First-principles data

DFT (PBEsol) run on diffusion of the Al vacancy along the coincidence interface of RuAl(110) with Ti(0001), commensurate 10:18 supercell, rotated 5.3°, with Ti strained -2.2%/-4.2% (remark: the same calculation in r2SCAN missed its lab check; an idealized interface; metastable, as the host can rebuild around the defect) finished: migration barrier (along [001]) = 2.67 eV, migration barrier (along [1-10]) = 2.67 eV
ωB97M-V//ωB97X-D3(BJ) run on gas-phase negative ion formation via e⁻ + SnFI3 → SnI3⁻ + F (remark: not checked against measurements) finished: thermochemical threshold energy at 0 K = 0.56 eV